AlInMgSe4 in I-4, no. 82 by r2SCAN and r2SCAN+rVV10 (remark: signs depend on the cell's orientation) -> bare electronic contribution to r41 -2.45 pm/V, bare electronic contribution to r63 -2.53 pm/V, bare electronic contribution to r51 -0.21 pm/V, bare electronic contribution to r13 -0.22 pm/V
AsGe2Hg2P3 in C2, no. 5, at T = 300 K by r2SCAN meta-GGA -> median free path of the heat carriers 54 nm, thermal-conductivity-weighted median phonon group velocity 1.9 km/s, τ_median of heat-conducting phonons 29 ps
RbS2Sm in R-3m, no. 166, at T = 300 K by r2SCAN+rVV10 -> frequency at which the normalised accumulated lattice thermal conductivity reaches 50% 54 1/cm, frequency at which the normalised accumulated lattice thermal conductivity reaches 90% 107 1/cm
Ag2Sc in I4/mmm, no. 139 by r2SCAN meta-GGA -> Tc with μ* = 0.10 0.00 K, Tc with μ* = 0.16 0.00 K
Ba2ClN in R-3m, no. 166, valence-band holes by HSE06 with spin–orbit coupling -> 300 K Seebeck coefficient when doped to 1e+18 carriers per cubic centimeter 700 uV/K, 300 K Seebeck coefficient when doped to 1e+19 carriers per cubic centimeter 502 uV/K, 300 K Seebeck coefficient when doped to 1e+20 carriers per cubic centimeter 306 uV/K, 300 K Seebeck coefficient when doped to 1e+21 carriers per cubic centimeter 130 uV/K
CdI2-type hafnium(IV) selenide, valence-band holes by r2SCAN with spin–orbit coupling (remark: The undoped crystal's own electrons and holes change the coefficient by 10 μV/K or more up to 10¹⁸ per cm³ at 600 K and up to 10¹⁹ at 900 K, and the second set's often at heavier doping and lower temperature too. Those values hang on the gap, and on giving electrons and holes the same relaxation time. r2SCAN usually makes a gap too narrow. HSE06 gives these bands a gap of 0.96 eV) -> maximum power factor divided by relaxation time at 300 K 8.4 ×10¹⁰ W/(m K² s), maximum power factor divided by relaxation time at 600 K 23 ×10¹⁰ W/(m K² s), maximum power factor divided by relaxation time at 900 K 39 ×10¹⁰ W/(m K² s)
Ga2InSb3 in Cc, no. 9, at T = 300 K by r2SCAN+rVV10 -> frequency at which the normalised accumulated lattice thermal conductivity reaches 50% 29 1/cm, frequency at which the normalised accumulated lattice thermal conductivity reaches 90% 79 1/cm
Ba2GeP2 in P21/c by r2SCAN with spin–orbit coupling (remark: The undoped crystal's own electrons and holes change the coefficient by 10 μV/K or more up to 10¹⁸ per cm³ at 600 K and up to 10¹⁹ at 900 K, and the second set's often at heavier doping and lower temperature too. Those values, of which some even have their sign reversed, hang on the gap, and on giving electrons and holes the same relaxation time. r2SCAN usually makes a gap too narrow. HSE06 gives these bands a gap of 0.94 eV) -> intrinsic Seebeck coefficient along the direction of highest electrical conductivity at 600 K -398 uV/K, intrinsic Seebeck coefficient along the direction of highest electrical conductivity at 900 K -277 uV/K, Seebeck coefficient S of the undoped material at 600 K along the axis of second-highest conductivity -584 uV/K, Seebeck coefficient S of the undoped material at 900 K along the axis of second-highest conductivity -446 uV/K, intrinsic thermopower along the third most conductive direction at 600 K 402 uV/K, intrinsic thermopower along the third most conductive direction at 900 K 275 uV/K